Task: estimate the DFT-HSE06 result for a (110) slab of intermetallic Fe<sub>4</sub>Co<sub>3</sub>PtNi<sub>2</sub> (#99) (6.0 Å thick layer) (remark: doubtful: it includes the strain energy of another functional's geometry).
Answer: surface energy σ 2.0 J m-2

Q: What does DFT-HSE06 give for Cd<sub>4</sub>HgSeTe<sub>4</sub> (#44)?
A: The computed min. direct gap is 1.002 eV.

Q: What does r2SCAN+D3(BJ) give for Cd<sub>2</sub>SnBr<sub>6</sub> (cadmium tin bromide) (#12)?
A: The V/N is 31 Å³/atom.

Q: What does r2SCAN+rVV10 give for CoTaNbSe<sub>6</sub> (cobalt tantalum niobium selenide) (#8)?
A: The electronic density of states near the Fermi level (within about 0.4 eV) is 0.478 states/eV per atom.